Computed values

1. amorphous InGaZnO4 of low density (4.75 g/cm³), Ga atom (bonded to 4 O at 1.81 to 1.93 Å), defect-free, quenched sample 1: r2SCAN with semicore states (remark: such values missed their lab check; a learned potential made the glass) quadrupole coupling C_Q of ⁷¹Ga 19.8 MHz